First-principles data

Formula & Space group & Theory & Calculated E$_{gap}$ [eV] \\
\hline
TiMoSi$_{2}$ & R-3m & DFT-PBEsol & 0.00 \\